First-principles data

Q: What does Stillinger-Weber (force field) give for a sheet of MoWS₄ (in-plane strain: +6%, biaxial)?
A: The frequency of the lowest Γ-point optical mode (negative values denote imaginary frequencies) is 133.9 cm⁻¹.

Q: What does PBEsol give for SrAg2Si2 (I4/mmm) (-2% biaxial strain in the (001) plane)?
A: The frequency of the lowest Γ-point optical mode (negative values denote imaginary frequencies) is 98.91 cm⁻¹.

Task: estimate the PBE result for cuprite cuprous oxide.
Answer: frequency of the lowest Γ-point optical mode (negative values denote imaginary frequencies) 50.19 cm⁻¹

Task: estimate the LDA result for RuCo₂Si₆ (P3̄m1).
Answer: frequency of the lowest Γ-point optical mode (negative values denote imaginary frequencies) 104.0 cm⁻¹

Q: What does PET-OMat-S (machine-learned potential) give for In₂NS (R3̄m)?
A: The frequency of the lowest Γ-point optical mode (negative values denote imaginary frequencies) is 92.39 cm⁻¹.

Q: What does PET-OMat-S (machine-learned potential) give for VHfNbO₆ (Cm)?
A: The frequency of the lowest Γ-point optical mode (negative values denote imaginary frequencies) is -89.48 cm⁻¹.

Q: What does PBEsol give for Hf3AlC2 MAX phase (P63/mmc)?
A: The frequency of the lowest Γ-point optical mode (negative values denote imaginary frequencies) is 42.21 cm⁻¹.

Task: estimate the PBEsol result for BAlN2 (P-4m2).
Answer: frequency of the lowest Γ-point optical mode (negative values denote imaginary frequencies) 423.5 cm⁻¹, direction-averaged optical dielectric constant 4.859, polarization-averaged long-wavelength refractive index 2.204 and refractive index difference ne − no 0.004

Task: estimate the PBEsol result for a sheet of InGaS₂.
Answer: frequency of the lowest Γ-point optical mode (negative values denote imaginary frequencies) 53.37 cm⁻¹

Q: What does LAK give for Zr₃GeO₈ (P4̄3m)?
A: The frequency of the lowest Γ-point optical mode (negative values denote imaginary frequencies) is 143.6 cm⁻¹.

Task: estimate the PBEsol result for TiWAs₂ (Imm2).
Answer: frequency of the lowest Γ-point optical mode (negative values denote imaginary frequencies) 139.7 cm⁻¹

Q: What does SevenNet-0+D3(BJ) (machine-learned potential) give for GdGaAl₂O₆ (Cm)?
A: The frequency of the lowest Γ-point optical mode (negative values denote imaginary frequencies) is 75.02 cm⁻¹.

Task: estimate the PET-OMAD-S (machine-learned potential) result for NbSiC₂ (P6₃mc).
Answer: frequency of the lowest Γ-point optical mode (negative values denote imaginary frequencies) 66.80 cm⁻¹

Q: What does MACE-MPA-0 (machine-learned potential) give for AuCuMg₂Si₂ (F222)?
A: The frequency of the lowest Γ-point optical mode (negative values denote imaginary frequencies) is 31.13 cm⁻¹.

Task: estimate the PET-MAD-S 1.6 (machine-learned potential) result for TiO₂ (titanium dioxide) (P4₂/nmc) (at 8 GPa).
Answer: frequency of the lowest Γ-point optical mode (negative values denote imaginary frequencies) -96.48 cm⁻¹

Q: What does MACE-MPA-0 (machine-learned potential) give for Sn₂ZrTiO₆ (P4mm)?
A: The frequency of the lowest Γ-point optical mode (negative values denote imaginary frequencies) is -38.77 cm⁻¹.

Q: What does PBE+D3(BJ) give for InGa₃Se₃S (P3m1) (uniaxial strain ∥ [11̄00]: +4.5%, transverse dimensions constant)?
A: The frequency of the lowest Γ-point optical mode (negative values denote imaginary frequencies) is 17.23 cm⁻¹.

Q: What does MACE-MPA-0+D3(BJ) (machine-learned potential) give for LiTaN2 (R-3m)?
A: The frequency of the lowest Γ-point optical mode (negative values denote imaginary frequencies) is -190.3 cm⁻¹.

Q: What does PBEsol give for CaPd₂P₂ (I4/mmm)?
A: The frequency of the lowest Γ-point optical mode (negative values denote imaginary frequencies) is 79.78 cm⁻¹.

Q: What does PBE give for B₂NP (R3m) (biaxially strained by +2% in the (0001) plane, cell otherwise fixed)?
A: The frequency of the lowest Γ-point optical mode (negative values denote imaginary frequencies) is 300.3 cm⁻¹.

Task: estimate the LDA result for chalcopyrite cadmium germanium arsenide (under biaxial strain of -0.75% in the (001) plane).
Answer: frequency of the lowest Γ-point optical mode (negative values denote imaginary frequencies) 43.81 cm⁻¹

Task: estimate the PBEsol result for SiSn (R3m).
Answer: frequency of the lowest Γ-point optical mode (negative values denote imaginary frequencies) 32.06 cm⁻¹

Q: What does SevenNet-l3i5 (machine-learned potential) give for Hf₃W₃Al₂C₄ (P3m1)?
A: The frequency of the lowest Γ-point optical mode (negative values denote imaginary frequencies) is 24.78 cm⁻¹.

Q: What does PET-OMat-S (machine-learned potential) give for NiAs-type manganese selenide (under biaxial strain of +2% in the (0001) plane)?
A: The frequency of the lowest Γ-point optical mode (negative values denote imaginary frequencies) is 118.9 cm⁻¹.